With DFT-HSE06, we obtain for Sn on the Se site in MgZn7Se8 [#216] (ordered alloy, 16e Wyckoff site, 4-fold Zn coordination, average bond length 2.47 Å) a nearest-neighbour Sn–Zn distance, charge state -1 of 2.51 angstrom, an off-center displacement of Sn (charge state -1) of 0.08 angstrom, a nearest-neighbour Sn–Zn distance, charge state -2 of 2.48 angstrom and an off-center displacement of Sn (charge state -2) of 0.03 angstrom.